First-principles data

We ran r2SCAN on an O vacancy in amorphous In-Ga-Zn oxide (In:Ga:Zn = 1:1:2) (162-atom sample no. 4) (remark: a learned potential made the glass; not checked against measurements) and found that its mean ΔE over all O sites (local relaxation only, reference: most stable form found), charge +2 is 1.54 eV.